- magnesium lanthanum vanadium oxide (MgLa₂VO₆) (R3̄), neutral Mg on the La site (Mg_La), 30-atom simulation cell: TASK net spin magnetisation per cell 2 Bohr magnetons, largest atomic spin magnetic moment 1.029 Bohr magnetons
- ordered GaTe₀.₅Se₀.₅ (C2/m), sheet, 3 layers thick: LDA electron affinity (EA) 4.50 eV
- Zr₃NbAl₁₂ intermetallic (P4mm): mTASK density of electronic states g(E) within roughly 0.4 eV on either side of the Fermi level 0.243 states/eV per atom
- magnesium mercury manganese telluride (MgHg₂MnTe₄) (P4̄m2): r2SCAN net spin moment 0.62 μB/atom
- tetragonal gadolinium orthoniobate, (001) surface plane, 5.5 Å thin film: HSEsol largest atomic spin magnetic moment 6.910 Bohr magnetons
- scandium cobalt silicide (Sc₂Co₂Si) (Immm): PBEsol Debye characteristic temperature from elastic data 394.5 K
- ordered GaTe₀.₃₇₅Se₀.₆₂₅ (P3m1), P at the Se position (P_Se) (site 5 of 5), x_P = 6.67%: r²SCAN+D3(BJ) (remark: doubtful: the moment doesn't fit the electron count, so bands are partly filled on this k-mesh) calculated largest E_g near the Fermi energy 0.208 eV, calculated HOMO-LUMO energy gap ΔE_HL 0.000 eV
- Mg₂N₄SiTi (Pmn2₁), neutral Cu at an interstitial site (Cuᵢ), 32-atom simulation cell: HSE06 calculated largest E_g near the Fermi energy 3.563 eV, calculated HOMO-LUMO energy gap ΔE_HL 0.000 eV
- Cd₂Cs₂Po₂S (C2/m), (010) surface plane, 11.8 Å thin film: r²SCAN+rVV10 (remark: doubtful: it includes the strain energy of another functional's geometry) surface energy 0.38 J/m^2
- lanthanum rhodium cobalt arsenide (La₂RhCo₃As₄) (C222), Si at the As position (Si_As) (site 1 of 3), site fraction 1/12: SevenNet-l3i5 (machine-learned potential) energy of substitution 0.05 eV
- TiIrAu (C2/m), (100) surface, 13.1 Å film: PBEsol surface energy 2.18 J/m^2
- copper chromium disulfide (R3m), (112̄0) surface plane, 6.9 Å thin film: WC work function Φ 4.84 eV
- TiIrAl3 (Pm-3m), neutral Ir-on-Ti antisite, 30-atom cell: r2SCAN mean outward NN displacement Δr around the defect -0.052 angstrom, largest host-atom relaxation distance 0.142 angstrom
- Sc₂Se₂Te (Immm), (100) surface plane, 5.9 Å thin film: r2SCAN electron affinity (EA) 4.52 eV
- Ti3Pt (Pm-3n), Ag substituting for Pt, 1 in 8: PBEsol energy of substitution 2.55 eV
- PdAg₂ intermetallic (Pnma): SevenNet-l3i5 (machine-learned potential) V/N 17.3 Å³/atom
- BiInSb₂Te₆ (Pm), sheet, 2 layers thick: LDA (remark: doubtful) IP 4.93 eV
- magnesium platinum palladium boride (Mg₂Pt₄Pd₂B) (I4/mmm), (101) surface plane, 13.9 Å thin film: r²SCAN+rVV10 (remark: doubtful) density of electronic states g(E) within roughly 0.2 eV on either side of the Fermi level 0.460 states/eV per atom
- WMo3Se4Te4 (Cm), sheet, 3 layers: HSE06+D3 (remark: doubtful) electron affinity (EA) 5.23 eV
- calcium rhodium germanide (CaRhGe₂) (C2/m), Cu at the Rh position (Cu_Rh), site fraction 1/8: PBEsol density of electronic states g(E) within roughly 0.4 eV on either side of the Fermi level 0.461 states/eV per atom
- Au2ZnSiSe4 (Pmn21): r2SCAN E_form -0.33 eV/atom
- TaSi2C3 (I-4m2): r2SCAN density of electronic states g(E) within roughly 0.2 eV on either side of the Fermi level 0.364 states/eV per atom
- KRuTeO6 (P312): PBEsol (remark: not the ground state) bulk modulus 54 GPa
- S₄Sn₂Te₂Ti (C2/m): r²SCAN+D3(BJ) V/N 25.9 Å³/atom